Calculated properties

With DFT (PBEsol), we obtain for YMnFeSi2 in F222 (at 6 GPa) a first-shell Fe bond distance (max.) of 2.272 Å and a volumetric strain of -3.611 %. Calculations on Ti3NbFe in #12 (at 8 GPa) with r2SCAN meta-GGA yield a first-shell Fe bond distance (max.) of 2.571 Å and a volumetric strain of -4.775 %. Calculations on Cr3Fe in #63 with r2SCAN meta-GGA (remark: doubtful) yield a first-shell Fe bond distance (max.) of 2.907 Å. Calculations on Fe6Co2Pt3Ni in Amm2 (+1.5% biaxial strain in the (100) plane) with DFT (PBEsol) yield a first-shell Fe bond distance (max.) of 2.909 Å and an ε⊥ (normal to the (100) plane) of -2.010 %. Calculations on C5FeO5 in #15 (at 8 GPa) with HSE06+D3 yield a first-shell Fe bond distance (max.) of 1.773 Å and a volumetric strain of -26.14 %. With DFT (PBEsol), we obtain for Fe3PtNi4 in #12 (-4.5% biaxial strain in the (010) plane) a first-shell Fe bond distance (max.) of 2.574 Å and an ε⊥ (normal to the (010) plane) of 5.745 %. With DFT (PBEsol), we obtain for Fe3Pd2Ni in #74 a first-shell Fe bond distance (max.) of 2.739 Å. Calculations on Fe3Pd3Mn2 in Pmmm (-1.6% biaxial strain in the (001) plane) with r2SCAN meta-GGA (remark: not the ground state) yield a first-shell Fe bond distance (max.) of 2.864 Å and an ε⊥ (normal to the (001) plane) of 1.807 %. With r2SCAN meta-GGA, we obtain for WFeB2 in #62 (+1% uniaxial strain along [001]) a first-shell Fe bond distance (max.) of 2.075 Å and a mean lateral strain ε_lat of -0.268 %. With r2SCAN meta-GGA, we obtain for beta-BiFeO3 in Pnma (at 2 GPa) (remark: not the ground state) a first-shell Fe bond distance (max.) of 2.043 Å and a volumetric strain of -1.059 %. With r2SCAN meta-GGA, we obtain for Hf5Fe in #12 (+1.5% uniaxial strain along [001]) a first-shell Fe bond distance (max.) of 2.550 Å. Calculations on FeTi2Si2 in #12 (-2% biaxial strain in the (001) plane) with r2SCAN meta-GGA yield a first-shell Fe bond distance (max.) of 2.307 Å and an ε⊥ (normal to the (001) plane) of 1.140 %. With r2SCAN meta-GGA, we obtain for NiFe3O6 in Cmmm (-1.5% uniaxial strain along [001]) a first-shell Fe bond distance (max.) of 1.938 Å and a mean lateral strain ε_lat of 0.404 %. Calculations on Fe3Sn4 in #12 (at 3 GPa) with DFT (PBEsol) yield a first-shell Fe bond distance (max.) of 2.781 Å and a volumetric strain of -2.649 %. With r2SCAN meta-GGA, we obtain for Nb8Fe in #69 a first-shell Fe bond distance (max.) of 2.769 Å. With r2SCAN meta-GGA, we obtain for FeCoMn in #62 (-1% uniaxial strain along [010]) a first-shell Fe bond distance (max.) of 2.464 Å and a mean lateral strain ε_lat of 0.236 %. With DFT (PBEsol), we obtain for FePt5 in #12 (+2% biaxial strain in the (100) plane) a first-shell Fe bond distance (max.) of 2.794 Å and an ε⊥ (normal to the (100) plane) of -2.595 %. With r2SCAN meta-GGA, we obtain for Fe4Si3Ge3 in C222 (-0.75% uniaxial strain along [001]) a first-shell Fe bond distance (max.) of 2.933 Å and a mean lateral strain ε_lat of 0.177 %. With DFT (PBEsol), we obtain for FePtNi14 in Amm2 (-2.25% biaxial strain in the (100) plane) a first-shell Fe bond distance (max.) of 2.514 Å and an ε⊥ (normal to the (100) plane) of 1.486 %. With DFT (PBEsol), we obtain for MnFe5Ga4 in P4/mmm (remark: doubtful) a first-shell Fe bond distance (max.) of 2.932 Å. Calculations on Fe9CoPt2 in #12 (+4.5% biaxial strain in the (001) plane) with DFT (PBEsol) yield a first-shell Fe bond distance (max.) of 3.127 Å and an ε⊥ (normal to the (001) plane) of -3.507 %. With DFT (PBEsol), we obtain for MnFeCo3PtNi2 in #10 (+1.2% biaxial strain in the (001) plane) a first-shell Fe bond distance (max.) of 2.563 Å and an ε⊥ (normal to the (001) plane) of -0.766 %. With DFT (PBEsol), we obtain for FePd4Ni4 in #12 (-2% biaxial strain in the (100) plane) a first-shell Fe bond distance (max.) of 2.655 Å and an ε⊥ (normal to the (100) plane) of 1.867 %. Calculations on Fe3CoPt2Ni2 in #47 (-1.5% uniaxial strain along [100]) with DFT (PBEsol) yield a first-shell Fe bond distance (max.) of 2.601 Å and a mean lateral strain ε_lat of 0.571 %. With DFT (PBEsol), we obtain for Fe4Co4PtNi in #38 (at 15 GPa) a first-shell Fe bond distance (max.) of 2.524 Å and a volumetric strain of -6.475 %. With DFT (PBEsol), we obtain for Fe5CoGa2 in #55 (-1.5% uniaxial strain along [100]) a first-shell Fe bond distance (max.) of 2.590 Å and a mean lateral strain ε_lat of 0.541 %. Calculations on Fe7Pt in #65 (+2% biaxial strain in the (010) plane) with DFT (PBEsol) yield a first-shell Fe bond distance (max.) of 3.007 Å and an ε⊥ (normal to the (010) plane) of -1.512 %. With HSE06 hybrid DFT, we obtain for Fe3AlInSi3 in #2 (+2% biaxial strain in the (001) plane) a first-shell Fe bond distance (max.) of 2.877 Å and an ε⊥ (normal to the (001) plane) of -1.131 %. Calculations on Ti7Fe4Co2 in #12 (at 6 GPa) with DFT (PBEsol) yield a first-shell Fe bond distance (max.) of 2.889 Å and a volumetric strain of -3.352 %. With DFT (PBEsol), we obtain for Fe3Co4Ni5 in #25 (+0.5% biaxial strain in the (001) plane) a first-shell Fe bond distance (max.) of 2.484 Å and an ε⊥ (normal to the (001) plane) of -0.590 %. Calculations on FeCo4Pd2Pt3 in #25 (at 10 GPa) with DFT (PBEsol) yield a first-shell Fe bond distance (max.) of 2.657 Å and a volumetric strain of -3.823 %. Calculations on Fe2Pt in #12 (at 3 GPa) with DFT (PBEsol) yield a first-shell Fe bond distance (max.) of 3.036 Å and a volumetric strain of -1.330 %.